Computed values

vdW-DF-cx run on Ba2Au3Pb4As in P-4m2 (remark: doubtful) finished: electronic density of states near the Fermi level (within about 0.2 eV) = 0.481 states/eV per atom
DFT (PBEsol) run on Sn6AlGaN2 in Amm2 (remark: doubtful) finished: electronic density of states near the Fermi level (within about 0.2 eV) = 0.373 states/eV per atom
DFT (PBEsol) run on LaRu2Si in Cmcm finished: electronic density of states near the Fermi level (within about 0.2 eV) = 0.628 states/eV per atom
mBEEF run on ScAgZnAl in F-43m, constrained to the ScCuZnAl lattice finished: electronic density of states near the Fermi level (within about 0.2 eV) = 0.268 states/eV per atom, mean Fermi speed = 8.681 10⁵ m/s
r2SCAN meta-GGA run on Fe4Pd3Ni in I4/mmm, (001) plane strained biaxially by -0.8% finished: electronic density of states near the Fermi level (within about 0.2 eV) = 0.556 states/eV per atom, spin polarization near the Fermi level = -54.40 %, largest on-site spin moment = 3.065 Bohr magnetons
DFT (PBEsol) run on Zr2CrRh in Cmmm finished: electronic density of states near the Fermi level (within about 0.2 eV) = 0.914 states/eV per atom, spin polarization near the Fermi level = -47.85 %, largest on-site spin moment = 0.877 Bohr magnetons
TM run on Ru3CoNiAl5 in P4mm, pressurized to 8 GPa finished: electronic density of states near the Fermi level (within about 0.2 eV) = 0.524 states/eV per atom
DFT (PBEsol) run on Ti2NbPt3 in Amm2 finished: electronic density of states near the Fermi level (within about 0.2 eV) = 0.841 states/eV per atom
DFT (PBEsol) run on Cs2CrClBr5 in I4mm, (001) plane strained biaxially by -1.2% finished: electronic density of states near the Fermi level (within about 0.2 eV) = 0.956 states/eV per atom, spin polarization near the Fermi level = 78.59 %, largest on-site spin moment = 2.152 Bohr magnetons, elastic strain energy = 0.140 meV/atom, mean in-plane stress σ_∥ (positive = tensile) = -0.170 GPa
DFT-LDA run on TiCo in Pnma finished: electronic density of states near the Fermi level (within about 0.2 eV) = 0.832 states/eV per atom
MVS run on W2S3 in P21/m, (001) plane strained biaxially by +1% finished: electronic density of states near the Fermi level (within about 0.2 eV) = 0.238 states/eV per atom
r2SCAN meta-GGA run on Mo2IrAg2Pt3 in Pmm2, constrained to the Mo2IrCo2Pt3 lattice finished: electronic density of states near the Fermi level (within about 0.2 eV) = 0.790 states/eV per atom, Voigt–Reuss–Hill shear modulus = 106.7 GPa, Young's modulus (Voigt–Reuss–Hill average) = 291.4 GPa, polycrystalline Poisson's ratio ν (Hill average) = 0.366, v_L (polycrystal) = 5.403 km/s, S-wave velocity of the polycrystalline material = 2.486 km/s
AM05 run on Co3Pd in Pmmn finished: electronic density of states near the Fermi level (within about 0.2 eV) = 0.759 states/eV per atom, spin polarization near the Fermi level = -60.68 %, largest on-site spin moment = 1.774 Bohr magnetons
GAM run on Sr2MgHg3 in Cm, constrained to the Sr2MgIn3 lattice finished: electronic density of states near the Fermi level (within about 0.2 eV) = 0.730 states/eV per atom
DFT-LDA run on Ti2AlC MAX phase, uniaxial [1-100] strain of -3% finished: electronic density of states near the Fermi level (within about 0.2 eV) = 0.351 states/eV per atom, elastic strain energy = 12.15 meV/atom, uniaxial stress σ (positive in tension) = -9.736 GPa
AM05 run on Au3Ag4In2 in C2/m finished: electronic density of states near the Fermi level (within about 0.2 eV) = 0.302 states/eV per atom
r2SCAN meta-GGA run on Ti6IrS2 in P-62m finished: electronic density of states near the Fermi level (within about 0.2 eV) = 0.530 states/eV per atom
DFT-LDA run on URhSn5 in P4/mmm finished: electronic density of states near the Fermi level (within about 0.2 eV) = 1.485 states/eV per atom, spin polarization near the Fermi level = 53.67 %, largest on-site spin moment = 1.977 Bohr magnetons
HSE06 hybrid DFT run on Sr2Cu3O5 in Cmmm, +2% (010) biaxial strain, out-of-plane dimension fixed finished: electronic density of states near the Fermi level (within about 0.2 eV) = 0.260 states/eV per atom, elastic strain energy = 7.149 meV/atom, mean in-plane stress σ_∥ (positive = tensile) = 4.086 GPa
HSE06 hybrid DFT run on CoPd4Ni2Cu in P4mm, (001) plane strained biaxially by -1% (remark: doubtful: it relaxed to a cell whose proportions differ from the given one's by over 8%) finished: electronic density of states near the Fermi level (within about 0.2 eV) = 0.434 states/eV per atom, spin polarization near the Fermi level = -56.84 %, largest on-site spin moment = 2.299 Bohr magnetons, elastic strain energy = 0.015 meV/atom, mean in-plane stress σ_∥ (positive = tensile) = 0.051 GPa
r2SCAN meta-GGA run on V5S4 in I4/m, uniaxial [001] strain of +1% finished: electronic density of states near the Fermi level (within about 0.2 eV) = 0.622 states/eV per atom, elastic strain energy = 1.039 meV/atom, uniaxial stress σ (positive in tension) = 2.250 GPa
DFT (PBEsol) run on UFe3B2 in P6/mmm finished: electronic density of states near the Fermi level (within about 0.2 eV) = 0.686 states/eV per atom
DFT-LDA run on Cr2PdB2 in Immm (remark: not the ground state; doubtful) finished: electronic density of states near the Fermi level (within about 0.2 eV) = 0.688 states/eV per atom
DFT (PBEsol) run on Fe5Cd in Cmmm finished: electronic density of states near the Fermi level (within about 0.2 eV) = 0.773 states/eV per atom, spin polarization near the Fermi level = -18.45 %, largest on-site spin moment = 2.498 Bohr magnetons